According to PBEsol, rhombohedral La2CoSn (space group R3m) has a volume of 24 Å³/atom.